r2SCAN-D4//PBE0-D3(BJ) run on gas-phase reaction Y(dmap)3 + H2O → Y(OH)(dmap)2 + Hdmap, dmap: 1-dimethylamino-2-propoxo (remark: not checked against measurements; the saddle lies below the separated products; the reactants first form a complex; the barrier from the reactants' complex may be much higher) finished: one-step enthalpic barrier at 298 K, measured from the isolated reactants = -62.8 kJ/mol
PBE0-D3(BJ)//ωB97X-D3(BJ) run on the gas-phase silylation SiH2Cl2 + SiH4 → SiH3SiH2Cl + HCl (remark: not checked against measurements) finished: singlet TS enthalpy relative to isolated reactants (T = 298 K) = 205.1 kJ/mol
ωB97M-V//PBE0-D3(BJ) run on gas-phase reaction Nb(NMe2)5 → NbH(NMe2)4 + MeN=CH2 (remark: not checked against measurements; the saddle lies below the separated products) finished: one-step enthalpy of the transition state relative to the reactants at 298 K = 146.5 kJ/mol, Gibbs free energy of activation at 298 K and 1 bar (one step) = 145 kJ/mol, Gibbs free energy of activation at 500 K and 1 bar (one step) = 145 kJ/mol, Gibbs free energy of activation at 700 K and 1 bar (one step) = 146 kJ/mol
r2SCAN+rVV10//PBE0-D3(BJ) run on the gas-phase reaction Rh(MeCp)(chd) → Rh(cyclo[CH2CHCHCHCHCH]) + cyclo[C(CH3)CHCH2CHCH], chd: 1,3-cyclohexadiene (remark: the same calculation in ωB97M-V missed its lab check on main-group barriers; the saddle lies below the separated products) finished: Eyring activation enthalpy at 298 K (single step) = 271.0 kJ/mol
PW6B95-D3(BJ)//ωB97X-D3(BJ) run on gas-phase ligand exchange SiH3N(CH3)2 + Zn(C2H5)2 → SiH3CH2CH3 + Zn(N(CH3)2)(C2H5) (remark: not checked against measurements) finished: singlet TS enthalpy relative to isolated reactants (T = 298 K) = 61.3 kJ/mol
PW6B95-D3(BJ)//ωB97X-D3(BJ) run on gas-phase reaction Hf(CH3O)(MeCp)2(CH3) + C6H5OH → Hf(OC6H5)(CH3O)(MeCp)2 + CH4, second reactant: a molecular model of a phenolic hydroxyl; surface modeled: an oxidised carbon mask, or a resist (remark: not checked against measurements) finished: singlet TS enthalpy relative to isolated reactants (T = 298 K) = 25.0 kJ/mol
r2SCAN-D4//ωB97X-D3(BJ) run on the gas-phase addition Ta((CH3)3CN)(N(CH3)2)3 + N2H4 → Ta((CH3)3CNH)(N(CH3)2)3(NH2NH) (remark: not checked against measurements) finished: singlet TS enthalpy relative to isolated reactants (T = 298 K) = 36.2 kJ/mol
r2SCAN-D4//ωB97X-D3(BJ) run on gas-phase ligand exchange between NbCl5 and SiH2Cl2 to form NbHCl4 and SiHCl3 (remark: not checked against measurements) finished: singlet TS enthalpy relative to isolated reactants (T = 298 K) = 61.2 kJ/mol